First-principles data

crystal	space group	case	theory	remark	result
AuGeP2	I-42d, No. 122	-	TASK	-	D(E) averaged from about 0.2 eV below to about 0.2 eV above EF 0.470 states/eV per atom
Mg2ScZn	F-43m, No. 216	neutral vacancy on the Mg sublattice (V(Mg)) (next to 4 Mg and 4 Zn), 32-atom cell, from the pure elements	HSE06 hybrid DFT	doubtful: it includes the strain energy of another functional's geometry	ΔEf 0.85 eV
K2Pd2CoS4	Fmmm	-	HSE06 hybrid DFT	-	magnetization M 0.11 μ_B/atom
CoCuSn4	P4/mmm, No. 123	-	PET-OMat-S (machine-learned potential)	-	G_VRH 23.54 GPa; Hill-averaged Young's modulus 62.75 GPa; C11 92.02 GPa; C12 60.07 GPa; C13 39.51 GPa; C33 101.3 GPa